First-principles data

compound; symmetry; system; theory; remark; result
rhombohedral Mg-Zn-Al compound Mg3Zn8Al; R3m, No. 160; Sn substituting for Al, on 1 of 4 sublattice sites; HSE06 hybrid DFT; doubtful; electronic density of states near the Fermi level (within about 0.4 eV) 0.227 states/eV per atom
trigonal La-Rh-Pt-In compound La3RhPt2In3; P31m, No. 157; neutral In self-interstitial, 27-atom supercell; GGA-PBEsol; doubtful: a label or description may not fit the structure that was computed; electronic density of states near the Fermi level (within about 0.4 eV) 0.612 states/eV per atom
orthorhombic magnesium silicide (Mg2Si); Pnma, No. 62; Ga substituting for Si, on 1 of 16 sublattice sites; GGA-PBEsol; -; electronic density of states near the Fermi level (within about 0.4 eV) 0.260 states/eV per atom
tetragonal Y-Rh-Au compound Y4Rh3Au; P4/mmm, No. 123; Hf substituting for Y (13-fold site), on 1 of 16 sublattice sites; BEEF-vdW; -; electronic density of states near the Fermi level (within about 0.4 eV) 0.580 states/eV per atom
PtZn2Al; P63/mmc; -; vdW-DF-cx; -; electronic density of states near the Fermi level (within about 0.4 eV) 0.219 states/eV per atom
hexagonal Mg-Ni-Al compound Mg2NiAl3; P6_3/mmc, No. 194; Ca substituting for Mg, with 25% calcium; r2SCAN meta-GGA; -; electronic density of states near the Fermi level (within about 0.4 eV) 0.328 states/eV per atom
ZrNbMn4; F-43m; Cr substituting for Nb, 1 in 4; HSE06 hybrid DFT; doubtful: the cell isn't fully relaxed; "electronic density of states near the Fermi level (within about 0.4 eV) 0.561 states/eV per atom; spin polarization around the Fermi energy -19.66 %; net spin magnetic moment per cell 49.6 μB; maximum local spin moment 3.872 μB"
monoclinic Ta-V-Mo compound Ta9VMo6; Cm, No. 8; near configuration; GGA-PBEsol; -; "electronic density of states near the Fermi level (within about 0.4 eV) 0.897 states/eV per atom; pair interaction energy (negative = attractive) -0.063 eV"
Ca2Cu3InGa4; P-4m2; Ge substituting for In, 1 in 4; optPBE-vdW; -; electronic density of states near the Fermi level (within about 0.4 eV) 0.382 states/eV per atom
SrIr2GaSn; P4/nmm; neutral C interstitial, 30-atom cell; r2SCAN+SOC; -; electronic density of states near the Fermi level (within about 0.4 eV) 0.442 states/eV per atom
tetragonal calcium silver fluoride (CaAg5F8); I-4, No. 82; -; HSE12s; -; electronic density of states near the Fermi level (within about 0.4 eV) 0.220 states/eV per atom
tetragonal Ba-Ag-Zn-Al compound Ba2Ag3ZnAl4; P-4m2, No. 115; neutral missing Ba atom, 40-atom supercell; HSE03; -; electronic density of states near the Fermi level (within about 0.4 eV) 0.529 states/eV per atom
triclinic ordered PtSe1.4Te0.6; P1, No. 1; -; r2SCAN+D3(BJ); -; electronic density of states near the Fermi level (within about 0.4 eV) 0.276 states/eV per atom
tetragonal CaRhSiN; P4/nmm, No. 129; -; HISS; -; electronic density of states near the Fermi level (within about 0.4 eV) 0.128 states/eV per atom
tetragonal calcium indium bismuth nitride (Ca2InBiN); P4/mmm, No. 123; -; GGA-PBEsol; -; electronic density of states near the Fermi level (within about 0.4 eV) 0.224 states/eV per atom
tetragonal Sr-Ca-Al compound SrCa2Al; P4/mmm, No. 123; neutral Sr-on-Ca antisite, 32-atom supercell; GGA-PBEsol; -; electronic density of states near the Fermi level (within about 0.4 eV) 0.948 states/eV per atom
orthorhombic niobium silicide (Nb5Si3); Fmmm, No. 69; Pt substituting for Nb (11-fold site), on 1 of 20 sublattice sites; rev-vdW-DF2; -; electronic density of states near the Fermi level (within about 0.4 eV) 0.448 states/eV per atom
orthorhombic Ti-In-Sn compound Ti12InSn3; Pmmm, No. 47; neutral missing Sn atom (site 1 of 2), 32-atom supercell; HSE12; -; electronic density of states near the Fermi level (within about 0.4 eV) 1.017 states/eV per atom
monoclinic yttrium nickel palladium phosphide (Y4NiPd15P8); C2, No. 5; -; BLYP; -; electronic density of states near the Fermi level (within about 0.4 eV) 0.411 states/eV per atom
tetragonal La-Pt-Ga-Al compound La2Pt4GaAl3; P-4m2, No. 115; neutral missing Al atom (5-fold site), 40-atom supercell; r2SCAN meta-GGA; -; electronic density of states near the Fermi level (within about 0.4 eV) 0.621 states/eV per atom
Sr2Cu4ZnSi3; P-4m2; -; HSE06 hybrid DFT; -; electronic density of states near the Fermi level (within about 0.4 eV) 0.336 states/eV per atom
C14 YOs2; P6_3/mmc, No. 194; Ca substituting for Y, with 25% calcium; r2SCAN meta-GGA; -; electronic density of states near the Fermi level (within about 0.4 eV) 0.880 states/eV per atom
tetragonal lanthanum yttrium sulfide (La6YS8); I4/mmm, No. 139; neutral Y-on-La antisite, 30-atom supercell; GGA-PBEsol; -; electronic density of states near the Fermi level (within about 0.4 eV) 0.457 states/eV per atom
orthorhombic HfZr2Ni4Ge2Si2; Immm, No. 71; -; GAM; -; "electronic density of states near the Fermi level (within about 0.4 eV) 0.443 states/eV per atom; ΔH_mix relative to Zr3Ni4Ge2Si2 (Immm) and Hf3Ni4Ge2Si2 (Immm) 13.95 meV/atom"
hexagonal titanium aluminum arsenide (Ti6AlAs2); P-62m, No. 189; Cd substituting for Al, with 16.7% cadmium; GGA-PBEsol; -; electronic density of states near the Fermi level (within about 0.4 eV) 0.668 states/eV per atom
Ta6MnFeIr8; Immm; -; r2SCAN meta-GGA; -; "electronic density of states near the Fermi level (within about 0.4 eV) 0.521 states/eV per atom; spin polarization around the Fermi energy 2.81 %; maximum local spin moment 2.900 μB; ΔH_mix relative to Ta3MnIr4 (Cmmm) and Ta3FeIr4 (Cmmm) 0.687 meV/atom"
tetragonal barium platinum arsenide (BaPt2As2); I4/mmm, No. 139; neutral missing Pt atom, 25-atom supercell; HSEsol; -; electronic density of states near the Fermi level (within about 0.4 eV) 0.329 states/eV per atom
orthorhombic Pt-Zn-In-Ga compound Pt4ZnIn2Ga; Fmm2, No. 42; -; GGA-PBEsol; -; electronic density of states near the Fermi level (within about 0.4 eV) 0.391 states/eV per atom
rhombohedral tantalum niobium carbide (TaNb5C3); R3, No. 146; -; r2SCAN meta-GGA; -; electronic density of states near the Fermi level (within about 0.4 eV) 0.371 states/eV per atom
trigonal Ti8Al2C3N3; P3m1, No. 156; -; MS2; -; electronic density of states near the Fermi level (within about 0.4 eV) 0.409 states/eV per atom
monoclinic calcium iridium boride (CaIrB); C2/m, No. 12; -; DFT-LDA; -; electronic density of states near the Fermi level (within about 0.4 eV) 0.292 states/eV per atom
In3PAs2; P-3m1; neutral P vacancy, 24-atom cell; r2SCAN meta-GGA; -; electronic density of states near the Fermi level (within about 0.4 eV) 0.346 states/eV per atom